Calculated properties

r²SCAN+rVV10 predicts that trigonal YbGeTe3 (P-31m) has a nearest neighbours (Ge–Ge) of 2.42 Å, a nearest neighbours (Ge–Te) of 2.60 Å and a nearest neighbours (Yb–Te) of 3.09 Å.
r²SCAN+U gives CeAm2TaO6 (P21/c) a nearest neighbours (Ta–O) of 2.00 Å, a nearest neighbours (Ce–O) of 2.37 Å and a nearest neighbours (Am–O) of 2.44 Å.
r2SCAN predicts that trigonal BaMgIrO6 (P312) has a nearest neighbours (Ir–O) of 1.87 Å, a nearest neighbours (Mg–O) of 2.05 Å and a nearest neighbours (Ba–O) of 2.68 Å.
r²SCAN+rVV10 gives monoclinic Tl3MnPa2S6 (C2/m) a nearest neighbours (Mn–S) of 2.63 Å, a nearest neighbours (Pa–S) of 2.74 Å and a nearest neighbours (Tl–S) of 3.17 Å.